1. LiSrBi (Pnma), at 600 K: r2SCAN+rVV10 third- to second-order force ratio F3/F2 in percent at classical thermal displacements 27, four-phonon percentage of the total scattering rate of heat-carrying phonons 25, tunnelling contribution as a percentage of thermal conductivity 7
2. α-B2O3: r2SCAN meta-GGA highest phonon frequency ω_max 1588 1/cm, highest longitudinal-optic mode frequency at the Brillouin zone centre 1588 1/cm, average phonon wavenumber 714 1/cm, ΘD from the first moment of the phonon DOS 1370 K, width of the largest phonon bandgap 76 1/cm, phonon zero-point energy EZP 132.9 meV atom⁻¹; vs measured: B2O3 (amorphous): Debye temperature 259 K (low-temperature limit)
3. ScCrTeO6 (P-31c): r2SCAN+U phonon free energy Fph(50 K) 77 meV atom⁻¹, phonon free energy Fph(100 K) 76 meV atom⁻¹, phonon free energy Fph(200 K) 70 meV atom⁻¹, phonon free energy Fph(298 K) 58 meV atom⁻¹, phonon free energy Fph(600 K) -13 meV atom⁻¹, phonon free energy Fph(1000 K) -162 meV atom⁻¹
4. CaLa2B10O19 (C2): r2SCAN meta-GGA (remark: without LO-TO splitting) highest phonon wavenumber at q = 0 (without LO–TO splitting) 1449 1/cm
5. SrZn2As2 (P-3m1), free carriers (electrons): r2SCAN with spin–orbit coupling (remark: The undoped crystal's own electrons and holes change the coefficient by 10 μV/K or more up to 10¹⁸ per cm³ at 900 K, and the second set's often at heavier doping and lower temperature too. Those values hang on the gap, and on giving electrons and holes the same relaxation time. r2SCAN usually makes a gap too narrow. HSE06 gives these bands a gap of 1.05 eV) maximum power factor per unit relaxation time (PF/τ) for Seebeck magnitudes ≥ 100 μV/K at 300 K 7.4 ×10¹⁰ W/(m K² s), maximum power factor per unit relaxation time (PF/τ) for Seebeck magnitudes ≥ 100 μV/K at 600 K 16 ×10¹⁰ W/(m K² s), maximum power factor per unit relaxation time (PF/τ) for Seebeck magnitudes ≥ 100 μV/K at 900 K 61 ×10¹⁰ W/(m K² s)
6. LaGeSbO6 (P312), at 600 K: r2SCAN meta-GGA frequency at which the normalised accumulated lattice thermal conductivity reaches 50% 74 1/cm, frequency at which the normalised accumulated lattice thermal conductivity reaches 90% 290 1/cm
7. NaBa3PdO6 (R-3c): r2SCAN meta-GGA one-dimensional r.m.s. amplitude of vibration of sodium atoms at 298 K 0.102 Å, one-dimensional r.m.s. amplitude of vibration of barium atoms at 298 K 0.083 Å, one-dimensional r.m.s. amplitude of vibration of palladium atoms at 298 K 0.063 Å, one-dimensional r.m.s. amplitude of vibration of oxygen atoms at 298 K 0.091 Å
8. K3HoSi2O7 (P63/mcm): r2SCAN meta-GGA u_rms,∥c(K, 298 K) 0.133 Å, rms vibrational amplitude of potassium in a direction perpendicular to c at 298 K 0.116 Å, u_rms,∥c(Ho, 298 K) 0.066 Å, rms vibrational amplitude of holmium in a direction perpendicular to c at 298 K 0.064 Å, u_rms,∥c(Si, 298 K) 0.066 Å, rms vibrational amplitude of silicon in a direction perpendicular to c at 298 K 0.069 Å
9. Pd2Zn (Pnma): r2SCAN meta-GGA phonon cutoff energy 29 meV
10. ZnAl2Se3S (P1), at 300 K: r2SCAN meta-GGA lattice thermal conductivity 11 W m-1 K-1, lattice contribution to thermal conductivity in the isotopically pure limit 11 W m-1 K-1, lattice thermal conductivity at a grain size of 100 nm 4.5 W m-1 K-1, phononic thermal diffusivity 6.7 mm²/s, volumetric heat capacity at constant volume 1.59 MJ/(m³ K), heat-capacity-weighted anharmonic linewidth (% of frequency) 0.91
11. BaCuSi2P3 (P21/m): HSE06 hybrid DFT electronic contribution to the dielectric constant 8.80, refractive index (RI) 2.97, n_max − n_min 0.541, below-gap reflectance 0.246, electronic polarizability αe 26.4 Å³ per formula unit
12. Ca4SbNTe (Cmcm), at 300 K: r2SCAN+rVV10 lattice contribution to the thermal conductivity along a within one grain of size 100 nm 3.2 W m-1 K-1, lattice thermal conductivity κL of an individual 100 nm crystallite along the b axis 1.3 W m-1 K-1, grain-interior phonon thermal conductivity parallel to c at 100 nm grain size 3.3 W m-1 K-1
13. Ag4HfTe4 (I-42m): r2SCAN+rVV10 average volume per atom 30 Å³/atom
14. Sc2Se3 (R-3m), at 600 K: r2SCAN+rVV10 median vg of heat-carrying phonons along the κ_max direction 1.9 km/s, median relaxation time of heat-carrying phonons along the highest-κ direction 5.5 ps
15. ordered Ba0.2Sr0.8S (Immm): r2SCAN and r2SCAN+rVV10 maximum polar-mode LO frequency ωLO 289 1/cm
16. ordered MgTe0.5Se0.5 (Cm): r2SCAN and r2SCAN+rVV10 refractive index for light polarized at θ = 36° from z and φ = 180° from x 2.161, nb 2.162, refractive index for light polarized at θ = 54° from z and φ = 0° from x 2.163